Computed values

Calculations on Pd1 Pt1 S4 (C2/m) with r2SCAN+rVV10 shifted to the HSE06 gap yield a calculated absorption onset relative to the band gap of 0.44 eV, an E_onset (direct absorption, α = 10/μm) of 1.77 eV, a direct optical absorption coefficient α at λ = 589 nm of 38 per μm and an ideal solar cell efficiency for a 0.5 μm thick absorber with direct absorption only of 20.4 %.
Calculations on TiCl3 (P-1) with r2SCAN+U+rVV10 shifted to the HSE06 gap yield a calculated absorption onset relative to the band gap of 0.08 eV, an E_onset (direct absorption, α = 10/μm) of 4.56 eV, a direct optical absorption coefficient α at λ = 589 nm of 0.00 per μm and an ideal solar cell efficiency for a 0.5 μm thick absorber with direct absorption only of 7.3 %.
Calculations on Mn2 Nb1 Te3 (P2₁/m) with r2SCAN+rVV10 shifted to the HSE06 gap yield a calculated absorption onset relative to the band gap of 0.56 eV, an E_onset (direct absorption, α = 10/μm) of 1.55 eV, a direct optical absorption coefficient α at λ = 589 nm of 23 per μm and an ideal solar cell efficiency for a 0.5 μm thick absorber with direct absorption only of 18.2 %.
Calculations on Br6 Cs2 Sb1 Tl1 (P2₁/c) with r2SCAN shifted to the HSE06 gap with spin–orbit coupling yield a calculated absorption onset relative to the band gap of 0.31 eV, an E_onset (direct absorption, α = 10/μm) of 2.61 eV, a direct optical absorption coefficient α at λ = 589 nm of 4.2 per μm and an ideal solar cell efficiency for a 0.5 μm thick absorber with direct absorption only of 24.2 %.